Crystal & Space group & Method & Result \\
\hline
Ta3Nb3S8 & Pm & PET-MAD-S 1.6 (machine-learned potential) & Voigt–Reuss–Hill shear modulus 57.83 GPa; Young's modulus E in the Hill approximation 142.7 GPa; highest zone-center phonon frequency of the computed cell 397.6 cm-1; ΔH_mix relative to Nb3S4 (P63/m) and Ta3S4 (P63/m) -1.389 meV atom⁻¹; ν_VRH 0.234; polycrystalline P-wave velocity 5.013 km s⁻¹ \\
Cs2AgCuBr6 & #139 & PET-OMat-S (machine-learned potential) & Voigt–Reuss–Hill shear modulus 5.56 GPa; Young's modulus E in the Hill approximation 14.29 GPa; single-crystal elastic constant C11 23.44 GPa; single-crystal elastic constant C12 11.12 GPa; single-crystal elastic constant C13 3.89 GPa; single-crystal elastic constant C33 17.66 GPa \\
Zr3Ti2Zn & #123 & PET-MAD-S 1.6 (machine-learned potential) & Voigt–Reuss–Hill shear modulus 27.01 GPa; Young's modulus E in the Hill approximation 73.47 GPa; single-crystal elastic constant C11 127.7 GPa; single-crystal elastic constant C12 57.59 GPa; single-crystal elastic constant C13 80.03 GPa; single-crystal elastic constant C33 96.87 GPa \\
BaAu2GaSi & P4/nmm & MACE-MPA-0 (machine-learned potential) & Voigt–Reuss–Hill shear modulus 28.84 GPa; Young's modulus E in the Hill approximation 75.83 GPa; single-crystal elastic constant C11 106.3 GPa; single-crystal elastic constant C12 41.15 GPa; single-crystal elastic constant C13 55.39 GPa; single-crystal elastic constant C33 97.15 GPa \\
CsSr2O6I & #146 & SevenNet-0 (machine-learned potential) & Voigt–Reuss–Hill shear modulus 25.20 GPa; Young's modulus E in the Hill approximation 66.10 GPa; single-crystal elastic constant C11 106.8 GPa; single-crystal elastic constant C12 51.45 GPa; single-crystal elastic constant C13 36.38 GPa; single-crystal elastic constant C33 76.29 GPa \\
CaAuGa & Imm2 & PET-OMat-S (machine-learned potential) & Voigt–Reuss–Hill shear modulus 24.05 GPa; Young's modulus E in the Hill approximation 63.49 GPa; ν_VRH 0.320; polycrystalline P-wave velocity 3.433 km s⁻¹; speed of sound (shear waves, polycrystal) 1.767 km s⁻¹; elastic Debye temperature θ_D 210.1 K \\
MgZr4Zn & P4/mmm & SevenNet-l3i5 (machine-learned potential) & Voigt–Reuss–Hill shear modulus 24.07 GPa; Young's modulus E in the Hill approximation 65.39 GPa; single-crystal elastic constant C11 97.59 GPa; single-crystal elastic constant C12 63.90 GPa; single-crystal elastic constant C13 70.11 GPa; single-crystal elastic constant C33 89.38 GPa \\
CuAgBiO4 & P-1 & SevenNet-0 (machine-learned potential) & Voigt–Reuss–Hill shear modulus 34.66 GPa; Young's modulus E in the Hill approximation 94.20 GPa; highest zone-center phonon frequency of the computed cell 512.6 cm-1; ΔH_mix relative to Cu2BiO4 (I41/a) and Ag2BiO4 (I41/a) 19.98 meV atom⁻¹; ν_VRH 0.359; polycrystalline P-wave velocity 4.366 km s⁻¹ \\
ordered ZnS0.5Se0.5 & #122 & PBEsol & Voigt–Reuss–Hill shear modulus 31.52 GPa; Young's modulus E in the Hill approximation 82.47 GPa; single-crystal elastic constant C11 97.41 GPa; single-crystal elastic constant C12 58.63 GPa; single-crystal elastic constant C13 58.92 GPa; single-crystal elastic constant C33 97.74 GPa \\
MgCd2ZnS3Te & #6 & PBEsol & Voigt–Reuss–Hill shear modulus 18.25 GPa; Young's modulus E in the Hill approximation 49.47 GPa; highest zone-center phonon frequency of the computed cell 334.3 cm-1; ΔH_mix relative to Cd3ZnS3Te (Pm) and Mg3ZnS3Te (Pm) 6.133 meV atom⁻¹; ν_VRH 0.355; polycrystalline P-wave velocity 4.249 km s⁻¹ \\
SrZn2F6 & #162 & SevenNet-0 (machine-learned potential) & Voigt–Reuss–Hill shear modulus 24.57 GPa; Young's modulus E in the Hill approximation 66.04 GPa; single-crystal elastic constant C11 107.5 GPa; single-crystal elastic constant C12 60.54 GPa; single-crystal elastic constant C13 55.78 GPa; single-crystal elastic constant C33 83.34 GPa \\
MgCu2SiSe4 & #121 & PET-OMat-S (machine-learned potential) & Voigt–Reuss–Hill shear modulus 24.62 GPa; Young's modulus E in the Hill approximation 65.06 GPa; single-crystal elastic constant C11 84.38 GPa; single-crystal elastic constant C12 52.87 GPa; single-crystal elastic constant C13 49.20 GPa; single-crystal elastic constant C33 77.00 GPa \\
LiRhS2 & P-3m1 & HSE06 & Voigt–Reuss–Hill shear modulus 42.37 GPa; Young's modulus E in the Hill approximation 107.6 GPa; single-crystal elastic constant C11 186.8 GPa; single-crystal elastic constant C12 60.23 GPa; single-crystal elastic constant C13 40.28 GPa; single-crystal elastic constant C33 92.54 GPa \\
Cd3HgZn2Te6 & P3m1 & PBEsol & Voigt–Reuss–Hill shear modulus 16.27 GPa; Young's modulus E in the Hill approximation 43.40 GPa; single-crystal elastic constant C11 67.75 GPa; single-crystal elastic constant C12 31.73 GPa \\
Cd4Hg6Se4TeS5 & #6 & Stillinger-Weber (force field) & Voigt–Reuss–Hill shear modulus 24.92 GPa; Young's modulus E in the Hill approximation 65.33 GPa; highest zone-center phonon frequency of the computed cell 362.5 cm-1; ΔH_mix relative to Cd2Hg3Se2Te3 (R3m) and Cd2Hg3Se2S3 (R3m) 15.45 meV atom⁻¹; ν_VRH 0.311; polycrystalline P-wave velocity 3.614 km s⁻¹ \\
Cu2Ga6As3PTe4 & #42 & PET-MAD-S 1.6+D3(BJ) (machine-learned potential) & Voigt–Reuss–Hill shear modulus 33.14 GPa; Young's modulus E in the Hill approximation 84.03 GPa; highest zone-center phonon frequency of the computed cell 331.4 cm-1; ΔH_mix relative to CuGa3As2Te2 (P-4m2) and CuGa3P2Te2 (P-4m2) 1.268 meV atom⁻¹; ν_VRH 0.268; polycrystalline P-wave velocity 4.316 km s⁻¹ \\